Simulation summary

a-In-Zn-O (cation ratio In:Zn = 1:1), In atom (bonded to 5 O; to 6 O without the defect; 2.31 Å from the defect) at an O vacancy with one H 4.6 Å away (charge -1; as H on metal; the missing O was bonded to 3 In and 1 Zn; the metals nearest to the vacant site are In at 1.7 Å, In at 2.3 Å, In at 2.5 Å, In at 2.5 Å and Zn at 3.5 Å); r2SCAN (remark: not checked against measurements; a learned potential made the glass; it may ionize in a larger cell; metals trap two of the electrons, and in HSE06 such forms are almost never as stable as charge +1; without the cell's charged background, about 0.2 eV higher per unit of positive charge; with the core hole its sign may differ); initial-state In 1s binding-energy shift (relative to its element's mean in the defect-free film): 0.38 eV; initial-state In 1s binding-energy shift (relative to the same atom without the defect): 0.52 eV
a-In-Ga-O (cation ratio In:Ga = 3:1), In atom (bonded to 6 O; 2.66 Å from the defect) at interstitial H (charge -1; as a hydroxyl; nearest metals In at 2.6 Å, In at 2.6 Å, In at 2.7 Å, In at 2.7 Å and In at 3.1 Å); r2SCAN (remark: not checked against measurements; a learned potential made the glass; metals trap two of the electrons, and in HSE06 such forms are almost never as stable as charge +1; includes a lasting rearrangement of the glass; without the cell's charged background, about 0.2 eV higher per unit of positive charge; with the core hole its sign may differ); initial-state In 1s binding-energy shift (relative to its element's mean in the defect-free film): 0.24 eV; initial-state In 1s binding-energy shift (relative to the same atom without the defect): 0.19 eV
a-InGaZnO (In:Ga:Zn = 3:1:2), In atom (bonded to 5 O; 3.07 Å from the defect) at an O vacancy holding one H (charge -1; as H on metal; the missing O was bonded to 1 In and 3 Zn; nearest metals Zn at 1.7 Å, Zn at 1.9 Å, In at 2.0 Å, Zn at 2.1 Å and Zn at 3.3 Å); r2SCAN (remark: not checked against measurements; a learned potential made the glass; it may ionize in a larger cell; metals trap two of the electrons, and in HSE06 such forms are almost never as stable as charge +1; without the cell's charged background, about 0.2 eV higher per unit of positive charge; with the core hole its sign may differ); initial-state In 1s binding-energy shift (relative to its element's mean in the defect-free film): 0.40 eV; initial-state In 1s binding-energy shift (relative to the same atom without the defect): 0.20 eV
a-InGaZnO (In:Ga:Zn = 2:1:2), In atom (with a share of the trapped electrons; neighbours O at 2.17, 2.20 and 2.42 Å; nearest metal Ga at 3.08 Å; 2.93 Å from the defect) at interstitial H (charge -1; as a hydroxyl; nearest metals In at 2.6 Å, In at 2.6 Å, Zn at 2.8 Å, In at 2.9 Å and Zn at 3.1 Å); r2SCAN (remark: not checked against measurements; a learned potential made the glass; it may ionize in a larger cell; metals trap two of the electrons, and in HSE06 such forms are almost never as stable as charge +1; without the cell's charged background, about 0.2 eV higher per unit of positive charge; with the core hole its sign may differ); initial-state In 1s binding-energy shift (relative to its element's mean in the defect-free film): 0.09 eV; initial-state In 1s binding-energy shift (relative to the same atom without the defect): -0.07 eV
a-In-Ga-O (cation ratio In:Ga = 1:1), In atom (with a share of the trapped electrons; neighbours O at 2.07, 2.18, 2.28 and 2.38 Å; nearest metal Ga at 2.72 Å; 1.48 Å from the defect) at an O vacancy holding one H (charge -1; as H on metal; the missing O was bonded to 1 In and 3 Ga; nearest metals In at 1.5 Å, Ga at 1.7 Å, Ga at 2.1 Å, Ga at 2.7 Å and Ga at 3.0 Å); r2SCAN (remark: not checked against measurements; a learned potential made the glass; metals trap two of the electrons, and in HSE06 such forms are almost never as stable as charge +1; includes a lasting rearrangement of the glass; without the cell's charged background, about 0.2 eV higher per unit of positive charge; with the core hole its sign may differ); initial-state In 1s binding-energy shift (relative to its element's mean in the defect-free film): -0.07 eV; initial-state In 1s binding-energy shift (relative to the same atom without the defect): -0.24 eV
amorphous In2O3, In atom (bonded to 5 O; 3.96 Å from the defect) at an O vacancy holding one H (charge -1; as H on metal; the missing O was bonded to 4 In; nearest metals In at 1.9 Å, In at 2.2 Å, In at 2.4 Å, In at 2.4 Å and In at 3.4 Å); r2SCAN (remark: not checked against measurements; a learned potential made the glass; it may ionize in a larger cell; metals trap two of the electrons, and in HSE06 such forms are almost never as stable as charge +1; includes a lasting rearrangement of the glass; without the cell's charged background, about 0.2 eV higher per unit of positive charge; with the core hole its sign may differ); initial-state In 1s binding-energy shift (relative to its element's mean in the defect-free film): -0.23 eV; initial-state In 1s binding-energy shift (relative to the same atom without the defect): 0.01 eV
amorphous In-Ga oxide (In:Ga = 1:5), In atom (bonded to 6 O; to 5 O without the defect; 3.71 Å from the defect) at an O vacancy (charge 0; the missing O was bonded to 3 Ga; nearest metals Ga at 1.5 Å, Ga at 1.5 Å, Ga at 3.4 Å, Ga at 3.7 Å and Ga at 3.7 Å); r2SCAN (remark: not checked against measurements; a learned potential made the glass; includes a lasting rearrangement of the glass; with the core hole its sign may differ); initial-state In 1s binding-energy shift (relative to its element's mean in the defect-free film): 0.11 eV; initial-state In 1s binding-energy shift (relative to the same atom without the defect): -0.07 eV
a-InGaZnO (In:Ga:Zn = 1:2:1), In atom (bonded to 6 O; to 5 O without the defect; 2.51 Å from the defect) at interstitial H (charge -1; as a hydroxyl; nearest metals Ga at 2.3 Å, Ga at 2.4 Å, In at 2.5 Å, Ga at 2.6 Å and In at 2.9 Å); r2SCAN (remark: not checked against measurements; a learned potential made the glass; metals trap two of the electrons, and in HSE06 such forms are almost never as stable as charge +1; includes a lasting rearrangement of the glass; without the cell's charged background, about 0.2 eV higher per unit of positive charge; with the core hole its sign may differ); initial-state In 1s binding-energy shift (relative to its element's mean in the defect-free film): 0.09 eV; initial-state In 1s binding-energy shift (relative to the same atom without the defect): -0.50 eV